Calculated properties

BaIrN in P6₃/mmc, #194 | r2SCAN+rVV10 | net magnetic moment μ 0.00 μB/atom
BaFeO₃ in P3̄m1, #164 | DFT-HSE06 | HSE06 band gap 2.21 eV
MnU₂O₆ in P4₂/mnm, #136 | r2SCAN+U | crystallographic density D_x 8.17 g/cm^3 | formation energy ΔE_cp relative to the most competing phases -41 meV/atom
Cs₂K₃AgAs₂ in R3m, #160 | r2SCAN+rVV10 | crystallographic density D_x 3.88 g/cm^3 | formation energy ΔE_cp relative to the most competing phases 5 meV/atom | cohesive energy E_c 2.19 eV/atom
NaGd₂F₇ in P1̄, #2 | DFT-PBE | maximum on-site magnetic moment 6.84 μ_B | saturation magnetic polarisation J_s 1.20 T | E(lowest non-FM order) − E(FM) 0.0 meV per magnetic atom
KLaW2O8 in P4/nnc | DFT-HSE06 | enthalpy of formation -2.57 eV/atom
LaBO3 in Pnma | DFT-PBE | bulk modulus B 101 GPa
YCo₅ in P3̄m1, #164 | DFT-r2SCAN | crystallographic density D_x 7.32 g/cm^3 | cohesive energy E_c 4.59 eV/atom | DOS at E_F 0.661 per eV per atom [experiment: YCo5 (P6/mmm): density 7.6 g/cm³ (X-ray density)]